Calculations on Al3C (R-3m) with r²SCAN yield a lightness in the CIE L*a*b* color space of 82, an a* of -1, a colour coordinate b* of 1 and a CIE 1976 a,b chroma of 2.